Computed values

Formula & System & Theory & Remark & Vertical charge transition level above the VBM of amorphous Si$_3$N$_4$ (charge -1 → -2) [eV] & Relaxation energy after the vertical transition from charge -1 to -2 [eV] & Vertical charge transition level above the VBM of amorphous Si$_3$N$_4$ (charge -2 → -1) [eV] & Relaxation energy after the vertical transition from charge -2 to -1 [eV] & Mass-weighted structural difference between the equilibrium geometries in charge states -1 and -2 [amu^½ Å] \\
\hline
oxygen interstitial close to the SiO$_2$/Si$_3$N$_4$ interface & 1.5 Å deep in the amorphous Si$_3$N$_4$ measured from interface #2, number of Si bonds 3 for charge +2 e and 2 for charge -2 e & HSE06 & one site in one model; a metastable level; the defect moves or rebonds away from this site; its depth differs with its charge; this method missed its lab check; includes rebonding & 2.95 & 1.31 & 0.58 & 1.06 & 3.0 \\